Within PET-OMAD-S (machine-learned potential), Zr2V3Ir [P63/mmc] is found to have a C<sub>44</sub> of 40.94 GPa, a Poisson's ratio from the Hill-averaged bulk and shear moduli of 0.401, an isotropic aggregate V<sub>P</sub> of 4.691 km s⁻¹, a v<sub>t</sub> (polycrystal) of 1.910 km s⁻¹ and a Debye temperature from elastic constants of 255.8 K.
Within PBEsol+DMFT, RuRh<sub>3</sub>Co<sub>2</sub> intermetallic [P3m1] is found to have a largest screened d-shell local moment in the paramagnetic phase of 1.011 μB, a largest instantaneous d-electron local moment of 1.743 μB and a quasiparticle mass enhancement 1/Z of 1.998.
the yttrium manganese tin oxide Y<sub>2</sub>MnSnO<sub>6</sub> [R3] was studied in HSE06 hybrid DFT, where its theoretical largest spacing between adjacent energy levels near the Fermi level equals 3.138 eV, its theoretical energy gap between occupied and unoccupied states equals 3.138 eV and its maximum local spin moment equals 4.561 μB.
Within DFT-LDA, a calcium substitutional on magnesium in MgRh<sub>2</sub>Pt intermetallic [P4/mmm] (1 in 8) is found to have an average DOS within approximately ±0.4 eV of the Fermi level of 0.912 states/eV per atom.
Within PBEsol+D3, the (11-20) surface of Hg3ZnTe4 [R3m] (9.1 Å film) is found to have a theoretical E<sub>g</sub> (direct) of 1.172 eV.
Within r2SCAN meta-GGA, a fluorine substitutional on oxygen (next to 6 Sr) in ordered Sr<sub>0.75</sub>Ca<sub>0.25</sub>O [Pm-3m] (1 in 16) (remark: doubtful) is found to have a substitutional energy of 0.80 eV.
The (001) surface of MnIr<sub>2</sub>Ni<sub>6</sub> intermetallic [P-1] (16.2 Å film) was studied in MACE-MPA-0 (machine-learned potential) (remark: not the ground state), where its surface energy per unit area equals 2.56 J m⁻².
A silver substitutional on strontium in strontium scandium rhodium oxide Sr<sub>3</sub>ScRhO<sub>6</sub> [R-3c] (1 in 12) was studied in DFT-LDA (remark: doubtful), where its cell spin magnetic moment equals 0.014 μB and its maximum local spin moment equals 0.002 μB.
SrV2O6 [C2/m] was studied in r2SCAN meta-GGA, where its cell parameter a equals 9.292 Å, its lattice parameter b equals 3.635 Å, its unit-cell parameter c equals 7.394 Å, its density ρ equals 4.026 g/cc, its mean NN distance equals 1.802 Å and its angle between the a and c axes of the conventional cell equals 109.4 °.
Within GGA-PBEsol, CHfNTi [P4/mmm] is found to have an average DOS within approximately ±0.2 eV of the Fermi level of 0.283 states/eV per atom and an average Fermi velocity of 6.897 10⁵ m/s.
the calcium magnesium copper phosphide CaMgCu<sub>2</sub>P<sub>2</sub> [P-3m1] was studied in r2SCAN+D4, where its average DOS within approximately ±0.2 eV of the Fermi level equals 0.055 states/eV per atom.
the strontium calcium palladium phosphide Sr<sub>3</sub>CaPd<sub>4</sub>P<sub>4</sub> [Pmm2] was studied in HISS, where its average DOS within approximately ±0.4 eV of the Fermi level equals 0.202 states/eV per atom.
Within MACE-MPA-0 (machine-learned potential), RhNiCu<sub>4</sub> intermetallic [P4/mmm] is found to have a C<sub>44</sub> of 94.94 GPa, a Poisson's ratio from the Hill-averaged bulk and shear moduli of 0.329, an isotropic aggregate V<sub>P</sub> of 4.924 km s⁻¹, a v<sub>t</sub> (polycrystal) of 2.485 km s⁻¹ and a Debye temperature from elastic constants of 359.5 K.
Within r2SCAN+D3(BJ)-ATM, an indium substitutional on strontium in cubic double perovskite strontium aluminum tantalate (1 in 8) is found to have a cell spin magnetic moment of 1 μB and a maximum local spin moment of 0.474 μB.
Within AM05, a silicon substitutional on germanium in titanium platinum nickel germanide Ti<sub>2</sub>PtNiGe<sub>2</sub> [P-4m2] (1 in 8) (remark: doubtful: it includes the strain energy of another functional's geometry) is found to have a substitutional energy of -0.37 eV.
Within r2SCAN meta-GGA, Sc7SnGeTe2 [Cm] is found to have a density ρ of 4.921 g/cc, a mean NN distance of 2.854 Å, a cell parameter a of 16.60 Å, a lattice parameter b of 4.095 Å, a unit-cell parameter c of 8.973 Å and an angle between the a and c axes of the conventional cell of 122.6 °.
A neutral aluminum-on-ruthenium antisite in LaRuPd<sub>2</sub>Al<sub>4</sub> intermetallic [R-3m] (32-atom cell) was studied in r2SCAN meta-GGA, where its average DOS within approximately ±0.4 eV of the Fermi level equals 0.418 states/eV per atom.
Within MACE-MPA-0 (machine-learned potential), In substituting for Al in Rh6Al2B [Fm-3m] (1 in 8) is found to have a substitutional energy of 0.81 eV.
A lead substitutional on tungsten in WB (tungsten monoboride) [C2/c] (1 in 14) was studied in rev-vdW-DF2, where its average DOS within approximately ±0.4 eV of the Fermi level equals 0.412 states/eV per atom.
Within DFT-LDA, a neutral missing aluminum atom in Pt<sub>2</sub>Cu<sub>2</sub>Al intermetallic [R-3m] (35-atom cell) is found to have an average DOS within approximately ±0.4 eV of the Fermi level of 0.573 states/eV per atom.
Within HSE06 hybrid DFT, a lead substitutional on sodium in F<sub>2</sub>NaO<sub>2</sub>V [P2<sub>1</sub>] (1 in 4) (remark: doubtful: it includes the strain energy of another functional's geometry) is found to have a substitutional energy of 1.92 eV.
Heusler FeCo2Ge [Fm-3m] was studied in r2SCAN+rVV10 (remark: doubtful), where its spin polarization near E<sub>F</sub> equals 18.41 %.
Within GGA-PBEsol, Sr<sub>4</sub>Ag intermetallic [I4/m] is found to have an average DOS within approximately ±0.2 eV of the Fermi level of 1.255 states/eV per atom.
Within SG4, an antimony substitutional on copper in Cu<sub>3</sub>Sn intermetallic [P6<sub>3</sub>/mmc] (1 in 18) is found to have an average DOS within approximately ±0.4 eV of the Fermi level of 0.290 states/eV per atom.